Calculated properties

## aqueous cleavage of the Si-O bond of Si(OCH3)2(CH=CH2)-OCH3 by acid hydrolysis with H3O⁺, with 3 extra explicit water molecules and 1 M etchant, via an associative route
PBE0-D3(BJ)/SMD//B3LYP-D4 results
remark: this method missed its lab check; the change with temperature is unreliable; probably too high, as the hydronium must stay beside the bond
decadic logarithm of the Eyring–Polanyi rate per bond in s⁻¹ at 80 °C with etchant at 1 mol dm⁻³: -1.0
decadic logarithm of the Eyring–Polanyi rate per bond in s⁻¹ at 160 °C with etchant at 1 mol dm⁻³: -0.1

## H3PO4-mediated hydrolytic scission of the Si–O bond in aqueous Si(OH)3-OGa(OH)2(H2O) (a molecular model of gallium silicate), with 3 extra explicit water molecules and 1 M etchant, via an associative route
LC-ωPBE-D3(BJ)/SMD//B3LYP-D4 results
remark: this method missed its lab check; the change with temperature is unreliable; the metal has fewer neighbors than in many solids, so may react far more easily than its film; the metal may hold too few waters; forms with a further bridge, which can be much lower, were left out
decadic logarithm of the Eyring–Polanyi rate per bond in s⁻¹ at 80 °C with etchant at 1 mol dm⁻³: 1.4
decadic logarithm of the Eyring–Polanyi rate per bond in s⁻¹ at 160 °C with etchant at 1 mol dm⁻³: 2.4